| crystal | case | theory | remark | result |
|---|---|---|---|---|
| LaF3 (0001) | ligand transfer F* + HCOOH → HCOO* + HF, which hands HCOO to a top La atom (originally bonded to 9 F), 1.33 nm² surface cell | HSE06-D3(BJ)//r²SCAN+rVV10 | not checked against measurements | ΔE_ads before reaction (negative if bound) -0.96 eV; reaction energy from the separated reactants to the separated products -0.05 eV; reaction energy from the separated reactants to the adsorbed products, before desorption -0.89 eV; energy to desorb the gaseous product 0.85 eV |
| H/Si(110) at a coverage of one H on every top-layer Si atom | etch step Br2(g) → Br (held as an anion, near the surface but with no covalent bond to it) + Br (on the site's own Si and its neighbour Si), with the surface's Si-Si (the named bond) parted (the first reaction of Br2 near the Si-Si chain bond of (*Si)(*SiH)SiBr2; once the site has reacted with 1 HBr), 1.25 nm² surface cell | HSE06-D3(BJ)//r²SCAN+rVV10 with a ωB97M-V cluster correction | not checked against measurements | ΔE_ads prior to reaction (< 0 when bound) -0.32 eV; energy of the product state with respect to the non-interacting reactants 0.07 eV |
| hydroxylated wurtzite ZnO(10-10), with 3.0 terminal OH, 3.0 bridging OH and 3.0 H2O per nm² | reaction O-H* + ZnEt2 → O-ZnEt* + C2H6 (first ligand exchange), 1.34 nm² cell | r²SCAN+rVV10 | not checked against measurements | adsorption energy of the reactant before it reacts (negative values mean binding) -0.84 eV; reaction energy from separated reactants to separated products -1.60 eV; reaction energy from separated reactants to separated products, best site found -1.86 eV; reaction energy from separated reactants to adsorbed products, before desorption -1.91 eV; desorption energy of the volatile product 0.31 eV |
| hydrogen-passivated Si0.5Ge0.5(100)-2×1 surface with a single H bonded to every dimer atom | etch step (*Ge)(*Si)(*SiH)GeF + HF(g) → (*Ge)(*SiH)GeF2 + *SiH (HF breaking the Ge-Si back bond), at the reacting Ge, whose initial neighbours F, Si, Si and Ge sit at 1.77, 2.40, 2.46 and 2.44 Å, with cleavage of the 2.40 Å bond, lateral cell area 1.22 nm² | r²SCAN+rVV10 | not checked against measurements; one random arrangement of the alloy | ΔE_ads prior to reaction (< 0 when bound) -0.57 eV; energy of the product state with respect to the non-interacting reactants -0.15 eV |
| hydrogen-covered germanium (111) surface | reaction CH3(g) + H* → CH4(g) (abstraction by a radical) at a surface Ge atom, 1.25 nm² surface cell | HSE06-D3(BJ)//r²SCAN+rVV10 with a CCSD(T) cluster correction | not checked against measurements | adsorption energy of the reactant before it reacts (negative values mean binding) -0.06 eV; reaction energy from separated reactants to separated products -1.55 eV |
| otherwise clean GaSb(110) | reaction AsH3(g) + Cl* → AsH2* + HCl(g) (exchange with a surface group; the molecule's H atom bonds to the surface group's Cl atom, and the rest of the molecule stays on the surface) at a surface Ga atom, a neighbouring Sb bears H, 1.58 nm² cell | r²SCAN+rVV10 | not checked against measurements | adsorption energy of the reactant before it reacts (negative values mean binding) -0.80 eV; reaction energy from separated reactants to separated products 0.55 eV; reaction energy from separated reactants to adsorbed products, before desorption -0.01 eV; desorption energy of the volatile product 0.56 eV |
| tetragonal SrTiO3(001) (clean, TiO2-terminated) | etch step *TiCl + HCl(g) → *TiCl-Cl + H (on 1 O) (HCl splitting its H-Cl bond; once the site has reacted with 1 HCl), 1.21 nm² surface cell | rev-vdW-DF2//r²SCAN+rVV10 | not checked against measurements | ΔE_ads before reaction (negative if bound) -0.81 eV |
| H-covered InN(000-1) | reaction Mg(C5H5)2(g) + H* → MgC5H5* + C5H6(g) (exchange with a surface group; the molecule's C atom bonds to the surface group's H atom, and the rest of the molecule stays on the surface) at a surface N atom, H on three top atoms in four, 1.30 nm² cell | rev-vdW-DF2//r²SCAN+rVV10 | not checked against measurements | adsorption energy of the reactant before it reacts (negative values mean binding) -0.94 eV; reaction energy from separated reactants to separated products 0.12 eV; reaction energy from separated reactants to adsorbed products, before desorption 0.22 eV; desorption energy of the volatile product -0.10 eV |
| β-ZrF4(-111) | ligand transfer F* + In(CH3)3 → CH3* + InF(CH3)2, which hands CH3 to a top Zr atom (originally bonded to 6 F), 1.80 nm² cell | ωB97M-V//r²SCAN+rVV10 | not checked against measurements; a ligand has nearly transferred in the adsorbed state | ΔE_ads before reaction (negative if bound) -0.78 eV |
| α-cristobalite SiO2(101) terminated by 4.9 non-geminal single silanol groups per nm² | reaction O-Mn(C5H5)* + H2O → O-Mn(OH)* + CpH (co-reactant's ligand exchange; following O-H* + MnCp2 → O-Mn(C5H5)* + CpH; the grafted Mn is bonded to one O and one OH of the surface), 1.63 nm² surface cell | ωB97M-V//r²SCAN+rVV10 | not checked against measurements; the reference surface isn't in its lowest form; the reference surface relaxed to a lower form | adsorption energy of the reactant before it reacts (negative values mean binding) -0.75 eV; reaction energy from separated reactants to separated products 0.20 eV; reaction energy from separated reactants to adsorbed products, before desorption -0.52 eV; desorption energy of the volatile product 0.72 eV |
| HfF4 (100) | ligand transfer F* + Zn(CH3)2 → CH3* + ZnF(CH3), which hands CH3 to a top Hf atom (originally bonded to 6 F), 1.52 nm² surface cell | r²SCAN+rVV10 | not checked against measurements | ΔE_ads before reaction (negative if bound) -0.87 eV; reaction energy from the separated reactants to the separated products 1.17 eV; reaction energy from the separated reactants to the adsorbed products, before desorption -0.84 eV; energy to desorb the gaseous product 2.02 eV |
| β-Si3N4(0001) with NH2 at 6.0 × 10¹⁴ cm⁻² and NH at 6.0 × 10¹⁴ cm⁻² | reaction Ga-N-H* + TaCl5 → Ga-N-TaCl4* + HCl (next cycle's ligand exchange; following N-H* + GaMe3 → N-GaMe2* + CH4 and then N-GaMe2* + NH3 → N-GaMe(NH2)* + CH4 and then N-GaMe(NH2)* + NH3 → N-Ga(NH2)2* + CH4; the grafted Ga is bonded to one N and one NH2 of the surface), 1.50 nm² supercell | RPBE//r²SCAN+rVV10 | not checked against measurements | ΔE_ads of the pre-reaction complex (negative when bound) -0.94 eV; reaction energy from separated reactants to separated products -0.45 eV; overall reaction energy at the most favourable site found (isolated reactants → isolated products) -0.57 eV; reaction energy from isolated reactants to adsorbed products (before desorption) -0.51 eV; energy of desorption of the volatile reaction product 0.07 eV |
| GaN(0001):Cl (3 Cl per 4 top Ga) | ligand transfer Cl* + Al(CH3)3 → CH3* + AlCl(CH3)2, which hands CH3 to a top Ga atom (originally bonded to 3 N and 2 Cl), 1.05 nm² surface cell | ωB97M-V//r²SCAN+rVV10 | not checked against measurements; the polar slab has an unscreened field | ΔE_ads before reaction (negative if bound) -0.75 eV; reaction energy from the separated reactants to the adsorbed products, before desorption -1.17 eV |
| diamond(001)-2×1-H | reaction NH2(g) + H* → NH3(g) (abstraction by a radical) at a surface C atom, 1.01 nm² surface cell | RPBE//r²SCAN+rVV10 | not checked against measurements | adsorption energy of the reactant before it reacts (negative values mean binding) 0.03 eV; reaction energy from separated reactants to separated products -0.32 eV; reaction energy from separated reactants to adsorbed products, before desorption -0.31 eV; desorption energy of the volatile product -0.01 eV |
| hydroxylated β-Ga2O3(010) surface (5.8 terminal OH nm⁻², 5.8 bridging OH nm⁻²) | reaction O-H* + Ta(NMe2)5 → O-Ta(NMe2)4* + HNMe2 (first ligand exchange), 1.37 nm² surface cell | HSE06-D3(BJ)//r²SCAN+rVV10 | not checked against measurements | adsorption energy of the reactant before it reacts (negative values mean binding) -1.10 eV; reaction energy from separated reactants to separated products, best site found -1.56 eV |
| amorphous Al2O3 surface with an OH density of 7.2 nm⁻² | reaction O-H* + Si2Cl6 → O-Si(SiCl3)Cl2* + HCl (first ligand exchange; SiCl3 = trichlorosilyl), 1.11 nm² surface cell | ωB97M-V//r²SCAN+rVV10 | not checked against measurements; one patch of a glass that a learned potential made; other bonds change too | adsorption energy of the reactant before it reacts (negative values mean binding) -1.50 eV; reaction energy from separated reactants to separated products -1.40 eV; reaction energy from separated reactants to adsorbed products, before desorption -1.81 eV; desorption energy of the volatile product 0.41 eV |
| 2×1 reconstruction of the clean Ge(001) surface | reaction Ge2H6(g) → Ge2H5* + H* (dissociative adsorption; Ge2H5 goes to the Sn atom and H to the Ge atom) at neighbouring atoms of two dimers in one row (bare Ge and bare Sn), 2.56 nm² surface cell | r²SCAN+rVV10 | not checked against measurements | adsorption energy of the reactant before it reacts (negative values mean binding) -0.59 eV; overall reaction energy, from the separated reactants to the product -1.44 eV |
| bare Cu(111) | reaction Pt(MeCp)Me3 → Pt(MeCp)Me2* + Me* (dissociative adsorption), 0.88 nm² cell | r²SCAN+rVV10 | not checked against measurements | adsorption energy of the reactant before it reacts (negative values mean binding) -1.01 eV; reaction energy at the most stable site found, from separated reactants to product -1.36 eV |
| unpassivated GaP(110) surface | etch step CH3Cl(g) → CH3 (on 1 P) + Cl (on 1 Ga) (CH3Cl breaking its C-Cl bond), 1.25 nm² surface cell | RPBE//r²SCAN+rVV10 | not checked against measurements | ΔE_ads before reaction (negative if bound) 0.06 eV; reaction energy ΔEr from the isolated reactants to the product -1.03 eV |
| bare In0.5Ga0.5As(110) | etch step *GaF + HF(g) → *GaF-F + H (on 1 As) (HF splitting its H-F bond; once the site has reacted with 1 HF), 1.46 nm² cell | r²SCAN+rVV10 | not checked against measurements; the alloy is an ordered stand-in | ΔE_ads prior to reaction (< 0 when bound) -1.11 eV; energy of the product state with respect to the non-interacting reactants -0.30 eV |
| bare monoclinic HfO2(-111) | reaction ZnEt2 → ZnEt* + Et* (dissociative adsorption), 1.31 nm² cell | HSE06-D3(BJ)//r²SCAN+rVV10 | not checked against measurements | ΔE_ads of the pre-reaction complex (negative when bound) -1.67 eV; ΔE from reactants at infinite separation to product -1.15 eV; reaction energy from the separated reactants to the product, at the best site found -1.34 eV |
| OH-terminated amorphous InGaZnO4 (6.9 OH nm⁻²) | reaction OH* + HCOOH → O2CH* + H2O (surface group's replacement), 1.16 nm² supercell | rev-vdW-DF2//r²SCAN+rVV10 | not checked against measurements; a more strongly bound state lies off this path; one patch of a glass that a learned potential made; the gas binds more strongly elsewhere, from where a barrier would be higher | ΔE_ads of the pre-reaction complex (negative when bound) -0.95 eV |
| clean Ni(111) | etch step CH3Cl(g) → CH3 (on 3 Ni) + Cl (on 3 Ni) (CH3Cl breaking its C-Cl bond), 0.83 nm² surface cell | r²SCAN+rVV10 | not checked against measurements | ΔE_ads before reaction (negative if bound) -0.59 eV; reaction energy ΔEr from the isolated reactants to the product -2.39 eV |
| clean AlN(000-1)-(2×2) with Al adatoms | reaction N2H4(g) → NH2* + NH2* (dissociative adsorption; NH2 goes to the Al adatom and NH2 to the N rest atom) at an adatom and the nearest rest atom (bare Al and bare N), 1.00 nm² surface cell | r²SCAN+rVV10 | not checked against measurements | adsorption energy of the reactant before it reacts (negative values mean binding) -2.24 eV; overall reaction energy, from the separated reactants to the product -3.25 eV |
| hydroxylated rutile SnO2(110), with 4.7 terminal OH and 4.7 bridging OH per nm² | reaction O-Sn(NMe2)3* + O3 → O-Sn(NMe2)2(NMeCH2-OOOH)* (oxidant's insertion; following O-H* + Sn(NMe2)4 → O-Sn(NMe2)3* + HNMe2; the grafted Sn is bonded to one O and one OH of the surface), 1.29 nm² cell | r²SCAN+rVV10 | not checked against measurements; an electron probably moves on adsorption; sensitive to the slab's thickness; the starting surface has a lower form; the surface has already gained unpaired spins | adsorption energy of the reactant before it reacts (negative values mean binding) -0.98 eV |
| pristine (001) facet of anatase TiO2 | etch step *TiF2 + HF(g) → *TiF2-F + H (on 1 F) (HF splitting its H-F bond; once the site has reacted with 2 HF), 1.28 nm² surface cell | r²SCAN+rVV10 | not checked against measurements; the surface is metastable, as it has a lower form | ΔE_ads before reaction (negative if bound) -0.83 eV |
| ZnF2 (110) | ligand transfer F* + NbCl5 → Cl* + NbFCl4, which hands Cl to a top Zn atom (originally bonded to 5 F), 1.65 nm² surface cell | r²SCAN+rVV10 | not checked against measurements | ΔE_ads before reaction (negative if bound) -1.73 eV; reaction energy from the separated reactants to the adsorbed products, before desorption -1.82 eV; ΔE_rxn (separated reactants → separated products, lowest-energy surface configuration found) -0.50 eV |
| α-AlF3(01-12) with an added AlF3 monomer | ligand transfer F* + CCl4 → Cl* + CFCl3, which hands Cl to the added Al atom (originally bonded to 5 F), 1.92 nm² surface cell | RPBE//r²SCAN+rVV10 | not checked against measurements | ΔE_ads before reaction (negative if bound) 0.44 eV; reaction energy from the separated reactants to the separated products 0.08 eV; reaction energy from the separated reactants to the adsorbed products, before desorption 1.23 eV |
| CuCl (110) | ligand transfer Cl* + Hhfac → hfac* + HCl, which hands hfac to a top Cu atom (originally bonded to 3 Cl), 1.60 nm² surface cell | RPBE//r²SCAN+rVV10 | not checked against measurements; the whole slab distorted, so it may not be the real surface | ΔE_ads before reaction (negative if bound) 0.61 eV; ΔE_rxn (separated reactants → separated products, lowest-energy surface configuration found) 1.44 eV |
| monolayer MoS2, with one top S in 16 missing | reaction ZnEt2 → ZnEt* + Et* (dissociative adsorption), 1.40 nm² cell | r²SCAN+rVV10 | not checked against measurements | adsorption energy of the reactant before it reacts (negative values mean binding) -0.60 eV; reaction energy at the most stable site found, from separated reactants to product 0.30 eV |